DFT results

Task: estimate the LAK result for hexagonal ordered Al3Si0.5Ge0.5 (space group P-6m2) (remark: doubtful: the k-mesh, or the interpolation on it, may be too coarse).
Answer: density of states within about 0.2 eV of the Fermi level 0.433 states/eV per atom